First-principles data

Q: What does HSE06 on r2SCAN geometries give for a Zn atom (neighbours O at 1.94, 1.95, 1.97 and 2.05 Å; nearest metal Ga at 3.07 Å; 2.74 Å from the defect) at interstitial H (charge 0; as H on metal; nearest metals Zn at 1.8 Å, Zn at 2.7 Å, Ga at 3.0 Å, Ga at 3.3 Å and Ga at 3.3 Å) in InGaZnO4 in the amorphous state (remark: a learned potential made the glass; the isotropic part lacks core polarization; this form is never the stable one in HSE06)?
A: The ⁶⁷Zn Fermi contact coupling constant is -5.1 MHz, the ⁶⁷Zn hyperfine coupling A_xx (smallest-magnitude principal value) is -4.7 MHz, the zinc-67 principal hyperfine parameter A of intermediate magnitude is -5.3 MHz and the principal value of A(⁶⁷Zn) with the largest magnitude is -5.3 MHz.

Q: What does ωB97X-D3(BJ) give for gaseous SiCl2I⁻ (singlet, anion of: dichloroiodosilyl radical)?
A: The harmonic vibrational frequency of mode 1 of 6 (ascending order) is 113 cm-1, the harmonic vibrational frequency of mode 2 of 6 (ascending order) is 116 cm-1, the harmonic vibrational frequency of mode 3 of 6 (ascending order) is 188 cm-1, the harmonic vibrational frequency of mode 4 of 6 (ascending order) is 304 cm-1, the harmonic vibrational frequency of mode 5 of 6 (ascending order) is 411 cm-1 and the harmonic vibrational frequency of mode 6 of 6 (ascending order) is 439 cm-1.

Q: What does r2SCAN+rVV10 give for the etch step (*Si)2(*SiH)SiF + HF(g) + H2O(g) → (*Si)2SiF2 + *SiH2 + H2O(g) (HF breaking the Si-Si dimer bond, with H2O as the proton's relay; doped with As; As in place of a subsurface Si, two bonds from the site) on silicon (100) surface in the 2×1 reconstruction with one hydrogen atom at each end of every dimer (in-plane cell area of 1.18 nm²) (remark: a state is metallic, and so sensitive to the k-mesh; the saddle covers only part of the step)?
A: The ΔZPE‡ (relative to the adsorbed state) is -0.04 eV and the transition-state ZPVE relative to that of the separated reactants is 0.12 eV.

Task: estimate the PBEsol ΔSCF on r2SCAN geometries result for O on C's site next to a vacancy of C in 4H-SiC (space group P63mc) (4H polytype, charge 0, on the C site with 4 Si at 1.89 Å and the C site with 4 Si at 1.88 to 1.90 Å, atom: C with 4 Si at 1.85 to 1.92 Å, 3.0 Å from the defect) (remark: such values missed their lab check).
Answer: C 1s core-level shift relative to the same site in the perfect crystal 0.28 eV and ΔE_B(C 1s) relative to the perfect-crystal C site average 0.25 eV

Task: estimate the r2SCAN+rVV10 result for the reaction [C6H17N2Si]* + HfCp2Cl2 → Cl* + [C6H17N2Si]Hf(C5H5)2Cl* (HfCp2Cl2 = dichlorobis(cyclopentadienyl)hafnium) at a full inhibitor layer of bis(dimethylamino)dimethylsilane (bound by SiMe2(NMe2)2 → SiC6H17N2* + ½ H2; 1.9 per nm²) on Ru(0001) (clean surface) (supercell area of 1.57 nm²) (remark: not checked against measurements).
Answer: ΔE_rxn (separated reactants → adsorbed products) 0.33 eV

Q: What does LAK on r2SCAN geometries give for an O atom (bonded to 2 In, 1 Ga and 1 Zn at 1.85 to 2.27 Å) in amorphous In-Ga-Zn oxide (In:Ga:Zn = 2:1:1) (defect-free, quenched sample 7) (remark: such values missed their lab check; a learned potential made the glass)?
A: The ¹⁷O QCC (C_Q) is 1.13 MHz.

Q: What does HSE06-D3(BJ)//r2SCAN+rVV10 give for the reaction Fe(acac)3* + 3 H* (on O) → Fe vacancy holding 3 H + Fe(acac)3(g) at a top Fe atom (originally bonded to 5 O) on bare α-Fe2O3(01-12) (1.35 nm² cell) (remark: not checked against measurements; a state may be metastable; another spin state is close in energy; crowded by its periodic images)?
A: The E_des of the etch product is 3.15 eV.

Q: What does HISS + transition-state theory with a kT/h prefactor give for near-interface oxygen vacancy in a-La2O3/a-SiO2 (0.5 Å into the amorphous La2O3 from interface 1, total charge +1, reaction: H in the O vacancy → the vacancy + H on a nearby anion) (remark: one path at one site in one model; may include a change elsewhere in the stack; not checked against measurements)?
A: The lg(k_f/s⁻¹), ZPE-corrected, at 125 °C is -4.1, the lg(k_f/s⁻¹), ZPE-corrected, at 400 °C is 3.1, the log10(k_reverse [s⁻¹]) at 125 °C, incl. ZPE is 2.2 and the log10(k_reverse [s⁻¹]) at 400 °C, incl. ZPE is 6.8.

Task: estimate the optB88-vdW//rev-vdW-DF2 result for Al(CH3) adsorbed on Rh(211) (remark: the same calculation in rev-vdW-DF2 missed its lab check).
Answer: reaction energy of formation from solid aluminum, gaseous CH4 and gaseous H2 -2.07 eV

Task: estimate the DD-PBE0 on r2SCAN geometries result for an extra Cu atom in amorphous Ga2O3 (Fermi level at mid-gap) (remark: not checked against measurements; a learned potential made the glass).
Answer: thermodynamically stable charge state 2 e

Q: What does r2SCAN+rVV10//rev-vdW-DF2 give for Ta(HBr)(NH2)* dissociation into Ta(NH2)* + HBr* on the nitrogen-terminated (10-11) surface of ε-TaN (remark: the same calculation in rev-vdW-DF2 missed its lab check)?
A: The forward barrier E_a,fwd, referenced to the adsorbed reactant is 0.52 eV.

Task: estimate the RPBE//rev-vdW-DF2 result for MoH2* → MoH* + H* on the Si-terminated Mo3Si(110) surface (remark: the top lies below the separated reactants or products).
Answer: forward barrier E_a,fwd, referenced to the adsorbed reactant 0.23 eV